First-principles data

## ferroelectric orthorhombic HfO2, fluorine–hydrogen defect pair (F_O–H_i), charge -1, spin 1/2, on the O site with 3 Hf at a mean 2.10 Å, about C1 symmetry, nucleus: Hf with 1 H at 1.98 Å, 6 O at 2.07 to 2.58 Å and 1 F at 2.54 Å, with the most spin
HSE06 results
remark: hardly checked against measurements for such a metal; this charge is never the stable one; the electron may be partly the host's own; the orbital term is left out, and may be large; the isotropic part lacks core polarization
Hf-177 isotropic HFCC: 39.9 MHz
¹⁷⁷Hf dipolar HFC A_dip (A∥ = A_iso + 2A_dip): 6.10 MHz

## zircon-type HfSiO4, phosphorus–silicon defect pair (PSi–SiHf), charge 0, spin 1/2, about C1 symmetry, nucleus: Hf with 8 O at 2.11 to 2.26 Å, 6.21 Å from the atom with the most spin
HSE06 results
remark: the isotropic part lacks core polarization
Hf-177 isotropic HFCC: 2.30 MHz
¹⁷⁷Hf dipolar HFC A_dip (A∥ = A_iso + 2A_dip): 0.12 MHz

## ZrHfO4 [Pc, monoclinic], chromium substituting for hafnium (CrHf), polar orthorhombic phase, Hf and Zr in alternate (001) planes, charge -2, spin 2, about C1 symmetry, nucleus: Hf with 7 O at 2.04 to 2.29 Å, 3.69 Å from the atom with the most spin
HSE06 results
remark: hardly checked against measurements for such a metal; the isotropic part lacks core polarization
Hf-177 isotropic HFCC: 0.87 MHz
¹⁷⁷Hf dipolar HFC A_dip (A∥ = A_iso + 2A_dip): 0.08 MHz

## θ-Al2O3, hafnium substituting for aluminum (HfAl), charge 0, spin 1/2, on the Al site with 6 O at a mean 1.93 Å, about Cs symmetry, nucleus: Hf with 6 O at 2.04 to 2.25 Å, part of the defect and with the most spin
DD-PBE0 on HSE06 geometries results
remark: hardly checked against measurements for such a metal; the orbital term is left out, and may be large; the isotropic part lacks core polarization
Hf-177 isotropic HFCC: 224 MHz
¹⁷⁷Hf dipolar HFC A_dip (A∥ = A_iso + 2A_dip): -11.3 MHz